1. hydroxylated m-HfO2(-111) with 2.3 terminal and 2.3 bridging OH per nm², reaction OH* + EtOH → OEt* + H2O (surface group's replacement), 1.31 nm² surface cell: r²SCAN+rVV10 (remark: the saddle covers only part of the step; charges from the smooth valence density) effective Bader charge at the TS geometry of the Hf atom taking part in the reaction 2.67 e, effective Bader charge at the TS geometry of the H atom taking part in the reaction 0.69 e